| formula | symmetry | system | theory | remark | result |
|---|---|---|---|---|---|
| MoTiSe3Te | P21/m | -0.5% uniaxial strain along [100] | rev-vdW-DF2 | - | electronic DOS in a window of about ±0.4 eV centered on the Fermi energy 0.342 states/eV per atom; strain-induced change in total energy 0.211 meV per atom; uniaxial stress (+ tensile, − compressive) -0.612 GPa |
| Ge₅C₇ | P3m1, trigonal | - | rVV10 | - | electronic DOS in a window of about ±0.4 eV centered on the Fermi energy 0.146 states/eV per atom |
| VNb₄AlN₆ | P3m1, trigonal | - | DFT (r2SCAN) | - | electronic DOS in a window of about ±0.4 eV centered on the Fermi energy 0.485 states/eV per atom |
| TbIrSi2 | Immm | - | DFT-PBE | doubtful | electronic DOS in a window of about ±0.4 eV centered on the Fermi energy 1.356 states/eV per atom; degree of spin polarisation around E_F -72.38 % |
| Ni₃PtGe₄ | Pmc2₁, orthorhombic | +1.5% uniaxial strain along [100] | WC | - | electronic DOS in a window of about ±0.4 eV centered on the Fermi energy 0.314 states/eV per atom; uniaxial stress (+ tensile, − compressive) 1.120 GPa |
| SbB₂N₃ | Cmcm, orthorhombic | - | PBE+D2 | - | electronic DOS in a window of about ±0.4 eV centered on the Fermi energy 0.293 states/eV per atom |
| Ni₉Fe₂Mn | Cmmm, orthorhombic | at 9 GPa | DFT-PBEsol | - | electronic DOS in a window of about ±0.4 eV centered on the Fermi energy 0.831 states/eV per atom; degree of spin polarisation around E_F -29.14 %; max. atomic spin moment m_s 3.142 μ_B |
| Zn₂MnBa | P4/mmm, tetragonal | spins alternating (001) planes | DFT-PBE | - | electronic DOS in a window of about ±0.4 eV centered on the Fermi energy 0.664 states/eV per atom; max. atomic spin moment m_s 3.547 μ_B; energy difference ΔE with respect to the ferromagnetically initialised state -6.99 meV per Mn atom |
| orthorhombic perovskite NbSrO₃ | - | - | DFT-PBE | - | electronic DOS in a window of about ±0.4 eV centered on the Fermi energy 0.272 states/eV per atom |
| Ge₅C | P-62m, hexagonal | +2% biaxial strain in the (0001) plane | LAK | - | electronic DOS in a window of about ±0.4 eV centered on the Fermi energy 0.039 states/eV per atom |
| Sn₂MoNbS₈ | Pmm2, orthorhombic | - | optB88-vdW | - | electronic DOS in a window of about ±0.4 eV centered on the Fermi energy 0.425 states/eV per atom |
| GaZn₂Li₂Sb | Pm, monoclinic | -3.6% biaxial strain in the (001) plane | r²SCAN+rVV10 | - | electronic DOS in a window of about ±0.4 eV centered on the Fermi energy 0.138 states/eV per atom |
| Ni₂Ti₂GeSi | Pmn2₁, orthorhombic | - | DFT-PBE | doubtful: the average over energy may be far from the value at the Fermi level itself, and can even change the other way | electronic DOS in a window of about ±0.4 eV centered on the Fermi energy 0.508 states/eV per atom |
| In₂GaAs₃ | Cmcm, orthorhombic | at 2 GPa | DFT-PBEsol | - | electronic DOS in a window of about ±0.4 eV centered on the Fermi energy 0.472 states/eV per atom |
| Bi | Im-3m, cubic | - | DFT-PBE | - | electronic DOS in a window of about ±0.4 eV centered on the Fermi energy 0.679 states/eV per atom; total-energy difference E − E_C2/m 80.13 meV per atom |
| SnGeSi | Pmm2, orthorhombic | +1.5% uniaxial strain along [001], other dimensions held | RPBE | - | electronic DOS in a window of about ±0.4 eV centered on the Fermi energy 0.096 states/eV per atom |